r2SCAN gives the (321) surface of In3SiS4 (I-43m) (remark: perhaps lowered by a distortion) a surface formation energy of 0.0 J m-2.

HSE06 with spin-orbit coupling predicts that GeSe (Cmcm) has a calculated band-gap energy of 0.8 eV. In experiments on GeSe (orthorhombic), the band gap is 1.2 eV (approximate value).

r2SCAN gives half-Heusler LiAlGe (temperature: 300) a κL along the highest-κ direction at 300 K (r2SCAN, BTE) of 18.78 W/m-K, an average lattice thermal conductivity κL at 300 K without isotope scattering (Boltzmann transport equation, r2SCAN) of 19.80 W/m-K, a four-phonon contribution to the total scattering rate of heat-carrying phonons at 300 K (BTE, r2SCAN) of 4.5 %, a phonon mean-free-path at a normalised accumulated thermal conductivity of 0.5 at 300 K (Peierls–Boltzmann equation, r²SCAN) of 157.3 nm, a lattice thermal conductivity κa at 300 K from r2SCAN BTE calculations of 18.78 W/m-K and a κph(300 K) parallel to b from the Peierls–Boltzmann equation at the r²SCAN level of 18.78 W/m-K.

r2SCAN gives SrCa2 (Fd-3m) a formation energy from the elements of 0.0 eV/atom.